Calculated properties

compound & space group & case & method & work function φ [eV] \\
\hline
TaWO$_{4}$(010) surface & Cmmm & t$_{film}$ = 14.2 Å & PW91 & 5.07 \\
Th$_{2}$Al(101) surface & I4/mcm & t$_{film}$ = 13.5 Å & GGA-PBEsol & 3.32 \\
ordered NbS$_{0.5}$Se$_{1.5}$ & - & 2D sheet & WC & 5.71 \\
beta-SrSi2 & I41/amd & (110) surface, 4.7 Å film & PBEsol+D3 & 3.04 \\
TiVO$_{4}$(100) surface & Cmmm & t$_{film}$ = 9.7 Å & GGA-PBE & 5.89 \\
ScVAl$_{2}$(110) surface & Pmmm & t$_{film}$ = 4.6 Å & GGA-PBE & 4.02 \\
CSi$_{4}$(010) surface & C2/m & t$_{film}$ = 7.0 Å & r²SCAN & 4.69 \\
ordered W$_{0.5}$Mo$_{0.5}$N(11$\bar{2}$0) surface & P3m1 & t$_{film}$ = 8.7 Å & GGA-PBEsol & 4.24 \\